compound & symmetry & case & functional & result \\
\hline
(011)-oriented zinc silicate-IV surface & - & terminated by SiO over O & r²SCAN & surface energy 0.96 J/m² \\
monoclinic La2O4 & C2/m, monoclinic & C_O, 4i site at (0.43, 0, 0.57) & r2SCAN with HSE06 band edges & zero phonon line (electron capture at charge +1) 2.80 eV; relaxation energy (electron capture at charge +1) 0.95 eV; mean phonon energy (electron capture at charge +1) 119 meV; classical barrier to nonradiative capture (electron capture at charge +1) 0.91 eV; emission peak if radiative (electron capture at charge +1) 1.86 eV; emission width at 300 K (electron capture at charge +1) 0.80 eV \\
(10-10)-oriented trigonal FeGe2La6S14 surface & P3, trigonal & terminated by half a plane of Fe over S & r²SCAN & mean surface energy 0.66 J/m²; mean tensile surface stress averaged over directions 0.3 N/m \\
rhombohedral lithium hexafluoroniobate (LiNbF6) & R-3, rhombohedral & (10-14) surface, terminated by half a plane of F over half a plane of F and LiNbF2 & r²SCAN & filled surface states above valence top 0.52 eV; empty surface states below conduction bottom 0.14 eV; tensile surface stress averaged over directions 0.1 N/m \\
aluminum nitride (AlN) & - & O_N–V_N pair & PBE0 & binding energy (positive if they attract) (O_N(+1) + v_N(+1) → O_N–v_N(+2)) -0.53 eV; binding energy (positive if they attract) (O_N(+1) + v_N(0) → O_N–v_N(+1)) 0.23 eV; binding energy (positive if they attract) (O_N(+1) + v_N(-1) → O_N–v_N(0)) 1.10 eV; binding energy (positive if they attract) (O_N(0) + v_N(-1) → O_N–v_N(-1)) 1.73 eV; binding energy (positive if they attract) (O_N(-1) + v_N(-1) → O_N–v_N(-2)) 1.53 eV \\
(01-12)-oriented rhombohedral CoF6Zn surface & R-3, rhombohedral & terminated by F over 2 F, from the bulk band edges & HSE06 & electron affinity 7.73 eV \\
tetragonal Bi2INdO4 & P4/mmm, tetragonal & Pr_Nd, in the growth regime where the defect forms most readily & r2SCAN with HSE06 band edges & formation energy with Fermi level at valence band top (charge +2) 0.66 eV; formation energy with Fermi level at valence band top (charge 0) -0.03 eV \\
B1 magnesium selenide & - & Fe_Mg & r2SCAN with HSE06 band edges & transition level above valence band (+1/0) 0.87 eV; transition level below conduction band (+1/0) 1.78 eV; transition level above valence band (0/-1) 2.62 eV; transition level below conduction band (0/-1) 0.03 eV \\
Bi6HfO8(PO4)2 & C2 & Pb on Bi's site, site 4c at 0.01 0 0.35 & r2SCAN with HSE06 band edges & unpaired electrons (charge +1) 0.00; unpaired electrons (charge 0) 1; unpaired electrons (charge -1) 0.00 \\
orthorhombic B14CaMg & Imma, orthorhombic & Si_B, 8h site at (0, 0.14, 0.38) & HSE06 & transition level above valence band (+1/0) 1.74 eV; transition level below conduction band (+1/0) 0.03 eV \\
rhombohedral Na3O3SV & R3c, rhombohedral & neutral Vac_S, μ_S at the S-rich limit & r²SCAN & unrelaxed formation energy 3.95 eV; change of net moment 0.0 μB \\
orthorhombic As4Fe & C2221, orthorhombic & H_i & r2SCAN with HSE06 band edges & transition level above valence band (+1/-1) 1.38 eV; transition level below conduction band (+1/-1) 0.12 eV \\